Simulation summary

## SH adsorbed on hydroxylated α-Al2O3(0001), with 15.3 bridging OH per nm², coverage 0.73 per nm², intact
rev-vdW-DF2//r2SCAN+rVV10 results
remark: not checked against measurements
binding energy to the surface (negative if bound): -0.64 eV

## CF₄ at the mono-H-terminated Si(110) surface, one H per topmost Si, adsorbed as the whole molecule, 0.80 per square nanometre
rev-vdW-DF2//r2SCAN+rVV10 results
remark: not checked against measurements
binding energy to the surface (negative if bound): -0.12 eV

## NH₃ on β-Si₃N₄(0001) with 6.0 F and 6.0 NH per nm², adsorbed as the whole molecule, 0.67 per square nanometre
RPBE-D3//r2SCAN+rVV10 results
remark: not checked against measurements
binding energy to the surface (negative if bound): -0.41 eV

## CO₂ on O/Ru(0001) at an O precoverage of 11.8 atoms/nm², 1.02 nm² surface supercell
r2SCAN+rVV10//rev-vdW-DF2 results
remark: the same calculation in rev-vdW-DF2 missed its lab check on clean surfaces
ΔE_ads (negative for stable adsorption): -0.29 eV

## GaN(0001) with OH on three of every four top Ga atoms and H₂O on the fourth, with adsorbed HfCl₄, adsorbed as the whole molecule, 0.95 per square nanometre
RPA+rSE@PBEsol//r2SCAN+rVV10 results
remark: not checked against measurements; the slab has an unscreened polarization field; the surface is metastable, as it has a lower form; a bond of the surface opens
binding energy to the surface (negative if bound): -2.23 eV

## AlH2I adsorbed on Cu(111)
RPBE//rev-vdW-DF2 results
remark: the same calculation in rev-vdW-DF2 missed its lab check
ΔE_ads (negative for stable adsorption): -1.03 eV
formation energy relative to Al(s), HI(g) and H₂(g): -1.15 eV

## CH₃CH₂CH₃* on Si-terminated Mo₅Si₃(110)
r2SCAN+rVV10//rev-vdW-DF2 results
remark: the same calculation in rev-vdW-DF2 missed its lab check
ΔE_ads (negative for stable adsorption): -0.35 eV
formation energy (reference species: CH₄(g), H₂(g)): 1.16 eV

## aniline adsorbed on hydroxylated monoclinic HfO2(-111), with 2.3 terminal OH and 2.3 bridging OH per nm², adsorbed as the whole molecule, 0.76 per square nanometre
ωB97M-V//r2SCAN+rVV10 results
remark: not checked against measurements
binding energy to the surface (negative if bound): -1.82 eV

## N₂ adsorbed on α-cristobalite SiO₂(101) with 2.4 –OSi(CH3)3 and 2.4 –OH per nm², adsorbed as the whole molecule, 0.61 per square nanometre
rev-vdW-DF2//r2SCAN+rVV10 results
remark: not checked against measurements; one of several forms of this termination
binding energy to the surface (negative if bound): -0.19 eV

## SiMe3(NMe2) adsorbed on Ge(100)-(2×1), with one Cl on each dimer atom, adsorbed as the whole molecule, 0.78 per square nanometre
RPBE-D3//r2SCAN+rVV10 results
remark: not checked against measurements
binding energy to the surface (negative if bound): -0.47 eV

## Ti(CH3CH(CH3)O)4 adsorbed on Si-terminated C49-TiSi2(021) (axes a < c < b)
rev-vdW-DF2 results
remark: this method missed its lab check
ΔE_ads (negative for stable adsorption): -1.84 eV
formation energy ΔEf with respect to solid titanium and gaseous CH₄, H₂O and H₂: 2.40 eV

## Hf(NMe2)4 adsorbed on bare Pd(111), coverage 0.95 per nm², intact
vdW-DF2 results
remark: the same calculation in r2SCAN+rVV10 missed its lab check
binding energy to the surface (negative if bound): -1.93 eV

## AlH₂I* on Al-terminated RuAl(100)
rev-vdW-DF2 results
remark: this method missed its lab check
ΔE_ads (negative for stable adsorption): -2.61 eV
formation energy relative to Al(s), HI(g) and H₂(g): -2.67 eV

## Mo(CH₂CHCHCH₂)₃ adsorbed on the Mo(110) surface
optB88-vdW//rev-vdW-DF2 results
remark: the same calculation in rev-vdW-DF2 missed its lab check; some starts fell apart, so it may be short-lived
ΔE_ads (negative for stable adsorption): -5.70 eV
formation energy relative to Mo(s), CH₄(g) and H₂(g): 8.08 eV

## NH adsorbed on Si0.5Ge0.5(100)-(2×1), with one H on each dimer atom, coverage 0.82 per nm², intact
rev-vdW-DF2//r2SCAN+rVV10 results
remark: not checked against measurements; one random arrangement of the alloy; at best metastable, as a reacted form is lower in r2SCAN+rVV10; a bond of the surface opens
binding energy to the surface (negative if bound): -2.99 eV

## NH₃ adsorbed on fluorinated bixbyite In₂O₃(111) with 10.1 F per nm², adsorbed as the whole molecule, 0.56 per square nanometre
rev-vdW-DF2//r2SCAN+rVV10 results
remark: not checked against measurements; one of several forms of this termination; a bond of the surface opens
binding energy to the surface (negative if bound): -1.63 eV

## hexafluorobutadiene adsorbed on bare Co(0001), adsorbed as the whole molecule, 1.19 per square nanometre
rev-vdW-DF2 results
remark: the same calculation in r2SCAN+rVV10 missed its lab check
binding energy to the surface (negative if bound): -1.49 eV

## octafluorocyclobutane adsorbed on bare TiN(100), adsorbed as the whole molecule, 0.86 per square nanometre
vdW-DF2 results
remark: the same calculation in r2SCAN+rVV10 missed its lab check; at best metastable, as a reacted form is lower in r2SCAN+rVV10
binding energy to the surface (negative if bound): -0.36 eV

## SiH₂Cl₂ on fluorinated rutile SnO₂(110) (4.7 terminal F and 4.7 bridging F per nm²), adsorbed as the whole molecule, 0.78 per square nanometre
RPBE-D3//r2SCAN+rVV10 results
remark: not checked against measurements; depends on the slab's thickness; at best metastable, as a reacted form is lower in r2SCAN+rVV10
binding energy to the surface (negative if bound): -0.28 eV